Simulation summary

Within GFN1-xTB (tight binding), SnSi3Ge4 in Pmm2 (+1% biaxial strain in the (001) plane) is found to have an E_strain of 1.518 meV/atom and a half-trace of the in-plane stress tensor (compression negative) of 0.997 GPa. MgZn2O3 in P-3m1, #164 (+3% isotropic strain within the (0001) plane) was studied in DFT-PBE, where its E_strain equals 17.00 meV/atom and its half-trace of the in-plane stress tensor (compression negative) equals 8.691 GPa. Na2AgCuO4 in Amm2, #38 (+1.5% biaxial (100) strain at constant perpendicular cell length) was studied in DFT-PBE, where its E_strain equals 1.433 meV/atom and its half-trace of the in-plane stress tensor (compression negative) equals 1.282 GPa. AgLi5AlSn in R3m, #160 (-2.4% uniaxial deformation along [0001]) was studied in PET-OMAD-S (machine-learned potential), where its E_strain equals 2.760 meV/atom and its σ_uniaxial (tensile > 0) equals -2.257 GPa. Within GFN1-xTB (tight binding), Bi5Sb3Se12 in Pm, #6 (shear strain of +3.6% between the [100] and [010] directions) is found to have an E_strain of 3.679 meV/atom and a shear stress σs of 1.380 GPa. Within optB88-vdW, Ba2ZrTiO6 in Fm-3m, #225 (+0.5% uniaxial deformation along [001]) (remark: doubtful: it includes the strain energy of another functional's geometry) is found to have an E_strain of -1.226 meV/atom. Within SevenNet-0 (machine-learned potential), CoNi4Si10 in R-3m (+1.5% uniaxial strain along [0001]) is found to have an E_strain of 0.748 meV/atom and a σ_uniaxial (tensile > 0) of 1.222 GPa. Within PET-OMat-S (machine-learned potential), SnGe in P-6m2, #187 (+1% isotropic strain within the (11-20) plane) is found to have an E_strain of 1.759 meV/atom and a half-trace of the in-plane stress tensor (compression negative) of 0.922 GPa.